## ordered ZnSe0.5S0.5 (11-20) in P3m1, film thickness 7.8 Å
PBEsol results
surface energy: 0.39 J m-2